Computed values

cubic Ti6PtPb in Pm-3
functional: isotropic Eliashberg theory in PBEsol
isotropic Eliashberg Tc: 5.7 K

monoclinic InZr2Te4 in P2/m
functional: isotropic Eliashberg theory in r²SCAN
isotropic Eliashberg Tc: 0.6 K

trigonal Ge2Te3 in P-31m, spin-orbit: if heavy
functional: Eliashberg theory (on r²SCAN's linear response, with PBEsol's spin-orbit correction)
isotropic Eliashberg Tc: 1.5 K
anisotropic Eliashberg Tc (r2SCAN, with any spin-orbit correction): 1.7 K
electron-phonon coupling strength: 0.61
ω_log (r2SCAN, with any SOC correction): 8.5 meV
r2SCAN electronic specific heat coefficient γ, including any spin-orbit correction: 9.88 mJ/(mol K²)
intrinsic London penetration depth from r²SCAN, with any correction for spin-orbit coupling: 107 nm

Cu
functional: isotropic Eliashberg theory in r²SCAN
isotropic Eliashberg Tc: 0.0 K

trigonal ScZr3MoTc7 in P3m1, spin-orbit: if heavy
functional: isotropic Eliashberg theory in r²SCAN
isotropic Eliashberg Tc: 17.4 K

orthorhombic Tc9Ni in Amm2, spin-orbit: if heavy
functional: isotropic Eliashberg theory in r²SCAN
isotropic Eliashberg Tc: 12.9 K

rhombohedral ScTi2W2MoC6 in R3m, spin-orbit: if heavy
functional: Eliashberg theory (on r²SCAN's linear response, with PBEsol's spin-orbit correction)
isotropic Eliashberg Tc: 5.5 K
anisotropic Eliashberg Tc (r2SCAN, with any spin-orbit correction): 6.1 K
electron-phonon coupling strength: 0.70
ω_log (r2SCAN, with any SOC correction): 20.9 meV
r2SCAN electronic specific heat coefficient γ, including any spin-orbit correction: 9.90 mJ/(mol K²)
intrinsic London penetration depth from r²SCAN, with any correction for spin-orbit coupling: 107 nm

PdH in Pbam
functional: isotropic Eliashberg theory in r²SCAN
isotropic Eliashberg Tc: 0.1 K
measured: PdH (Fm-3m): superconducting temperature = 9 K (approximate, H/Pd about 1)

Y2Ta3Ge4 in P21/c
functional: isotropic Eliashberg theory in r²SCAN
isotropic Eliashberg Tc: 0.0 K

trigonal In2Te in P-3m1, spin-orbit: if heavy
functional: Eliashberg theory (on r²SCAN's linear response, with PBEsol's spin-orbit correction)
isotropic Eliashberg Tc: 1.0 K
anisotropic Eliashberg Tc (r2SCAN, with any spin-orbit correction): 1.0 K
electron-phonon coupling strength: 0.57
ω_log (r2SCAN, with any SOC correction): 7.1 meV
r2SCAN electronic specific heat coefficient γ, including any spin-orbit correction: 3.23 mJ/(mol K²)
intrinsic London penetration depth from r²SCAN, with any correction for spin-orbit coupling: 56 nm

hexagonal Ba4Al4Ge3Si in P-6m2, spin-orbit: if heavy
functional: isotropic Eliashberg theory in r²SCAN
isotropic Eliashberg Tc: 9.5 K

orthorhombic Zr4Nb4Ni in Cmc2_1
functional: isotropic Eliashberg theory in r²SCAN
isotropic Eliashberg Tc: 9.0 K

Ti3ON in R-3, spin-orbit: if heavy
functional: isotropic Eliashberg theory in r²SCAN
isotropic Eliashberg Tc: 7.6 K

trigonal MgAl4 in P-3m1, spin-orbit: if heavy
functional: isotropic Eliashberg theory in r²SCAN
isotropic Eliashberg Tc: 0.8 K

rhombohedral Zr3ON in R-3
functional: isotropic Eliashberg theory in r²SCAN
isotropic Eliashberg Tc: 5.5 K

cubic Nb3Mo in Fm-3m, spin-orbit: if heavy
functional: isotropic Eliashberg theory in r²SCAN
isotropic Eliashberg Tc: 6.7 K
measured: Nb0.75Mo0.25 (alloy, bcc, Im-3m): superconducting temperature = 3.4 K